DFT results

Compound	Symmetry	System	Functional	Remark	Result	measured
Ni1 S6 Ti3	P-31c	Hf_{Ti} (site 2 of 2), substitution level 1/12	r²SCAN+SOC	-	density of states within about 0.4 eV of the Fermi level 0.444 states/eV per atom	-
FeIr2Rh	I4/mmm	(100) surface, 5.7 Å film	DFT (LDA)	-	density of states within about 0.2 eV of the Fermi level 1.513 states/eV per atom; spin polarisation near the Fermi level -8.32 %; largest spin moment on one atom 2.929 μB	-
I1 P1 Sr1 Zr1	R3m	-	DFT-PBEsol	-	density of states within about 0.2 eV of the Fermi level 0.447 states/eV per atom; mean Fermi velocity 1.936 10⁵ m/s	-
B4 Ru1 U1	Cmmm	(010) face, t_film = 9.3 Å	DFT-r2SCAN	-	density of states within about 0.2 eV of the Fermi level 0.933 states/eV per atom	-
Br4 Cl2 Ru1 Tl2	C2/m	(110) face, t_film = 5.7 Å	DFT-r2SCAN	-	surface energy 0.07 J/m²	-
As1 Ga7 P4 Sb2	Cm	neutral Li_{i}, 28 atoms per supercell	MS0	-	computed widest gap near the Fermi level 0.664 eV; computed gap between filled and empty levels 0.000 eV	-
MgCdSe2	I-42d	-	DFT-HSE06	-	mean electron effective mass 0.17 electron masses	-
titanium disilicide	P3_212	Cd_{Ti}, substitution level 1/9	PET-MAD-S 1.6 (machine-learned potential)	-	substitution energy 3.96 eV	-
Mo1 Ta2 W2	R-3m	(0001) face, t_film = 13.7 Å	DFT-r2SCAN	-	work function 3.76 eV	-
Ba1 P1 Pd1	P2_13	neutral P_{i}, 24-atom supercell, referenced to the pure elements	DFT-PBEsol	-	formation energy 1.53 eV	-
cobalt aluminide	P3m1	Cu_{Co} (site 2 of 4), with 25% copper	DFT-PBEsol	-	lattice constant a 2.671 Å; lattice constant c 16.35 Å; mean distance from the doped site to its 12 nearest neighbours 2.577 Å; change in volume per atom 0.966 %	-
Co3 Mo1 Ti4	P4/mmm	(110) face, t_film = 6.4 Å	DFT-r2SCAN	-	work function 4.31 eV	-
Sc8SnSb5	I-4	-	DFT-HSE06	-	density of states within about 0.4 eV of the Fermi level 0.812 states/eV per atom	-
Al2 Ga1 N2 P1	P3m1	(11-20) face, t_film = 10.0 Å	DFT-PBEsol	-	computed smallest direct gap 0.204 eV	-
Ag1 Ir1 Sc1 Zr1	F-43m	neutral Zr_{Ag}, 32 atoms per supercell	DFT-HSE06	-	density of states within about 0.4 eV of the Fermi level 0.602 states/eV per atom	-
Nb2CoIrPb2	P-4m2	-	MS2	doubtful	hole mass (harmonic mean over directions) 0.444 m_e	-
Ge3 La1 Pt1	I4mm	(100) face, t_film = 4.5 Å	DFT-HSE06	-	density of states within about 0.2 eV of the Fermi level 0.356 states/eV per atom	-
Br4 Ca1 Li2	C2/m	-	PET-OMat-S (machine-learned potential)	-	formation energy -1.89 eV per atom	-
Al1 As1 Ga2 Se3	Cm	Ge_{Al}, substitution level 1/6	r²SCAN+D3(BJ)-ATM	-	computed widest gap near the Fermi level 0.530 eV; computed gap between filled and empty levels 0.000 eV	-
Pb3 S2 Sn2 Te3	Cm	(010) face, t_film = 6.5 Å	DFT (LDA)	-	computed band gap 0.39 eV	-
bcc vanadium	-	(111) face, t_film = 12.0 Å	DFT-HSE06	-	work function 3.93 eV	V (Im-3m): work function 4.1 eV (value at 0 K)
N1 Zn3 Zr3	Fd-3m	-	OFR2	-	density of states within about 0.4 eV of the Fermi level 0.643 states/eV per atom	-
Rh3 Ta2	Fdd2	(010) face, t_film = 6.6 Å	DFT (LDA)	doubtful: it includes the strain energy of another functional's geometry	surface energy 3.35 J/m²	-
orthorhombic silicon disulfide	Ibam	-	HSE06+D3(BJ)	-	computed widest gap near the Fermi level 3.751 eV; computed gap between filled and empty levels 3.751 eV	-
As1 Cu1 O4 Pb1	P-1	(010) face, t_film = 11.4 Å	DFT-HSE06	-	electron affinity 3.07 eV	-
ordered Cd0.5Zn0.5S0.75Te0.25	R3m	(11-20) face, t_film = 6.1 Å	DFT-r2SCAN	-	surface energy 0.29 J/m²	-
Mg3 Rh4 Ti1	R-3m	(11-20) face, t_film = 10.9 Å	r²SCAN+D3(BJ)	-	density of states within about 0.2 eV of the Fermi level 0.452 states/eV per atom	-
Co1 Ru1 Si2 Zr2	C2/m	-	r²SCAN+rVV10	-	density of states within about 0.4 eV of the Fermi level 0.525 states/eV per atom; energy of mixing from ZrCoSi and ZrRuSi in the Cmcm structure -9.883 meV/atom	-
MgV2O6	C2/m	neutral Ne interstitial, 54-atom cell	DFT-HSE06	-	computed widest gap near the Fermi level 4.181 eV; computed gap between filled and empty levels 4.181 eV	-
Mo1 S4 Te2 W2	-	two-dimensional structure	DFT-r2SCAN	-	lattice constant a 3.305 Å; lattice constant b 17.07 Å; height between the outermost atoms 3.531 Å	-
Ge1 Pd5 Sn1	P4/mmm	neutral V_{Pd} (12-fold site), 28 atoms per supercell	DFT-HSE06	-	density of states within about 0.4 eV of the Fermi level 0.205 states/eV per atom	-
CoCrP2	P21/m	-	MS-PBEl	-	density of states within about 0.4 eV of the Fermi level 0.609 states/eV per atom	-